Simulation summary

1. SiCl3OCH(CH3)2 adsorbed on Si-terminated C49-TiSi2(021) (axes a < c < b): rev-vdW-DF2 (remark: this method missed its lab check on binding energies) harmonic Gibbs free energy of adsorption at 10 Pa and 200 °C 0.76 eV, harmonic Gibbs free energy of adsorption at 10 Pa and 300 °C 1.02 eV, harmonic Gibbs free energy of adsorption at 10 Pa and 400 °C 1.28 eV
2. Ir, V_Ir-mediated Ge_Ir diffusion, path: the lowest for long-range travel: PBEsol (remark: this method missed its lab check) activation energy for migration under hydrostatic strain, volume change -1.5% 2.394 eV, activation energy for migration under hydrostatic strain, volume change +1.5% 2.212 eV, E_m at -2% biaxial (111) in-plane strain, most favourable orientation 2.342 eV, E_m at +2% biaxial (111) in-plane strain, most favourable orientation 1.993 eV, activation energy for migration in the most favorable orientation, uniaxially stressed along [100] to -1% strain 2.276 eV, activation energy for migration in the most favorable orientation, uniaxially stressed along [100] to +1% strain 2.184 eV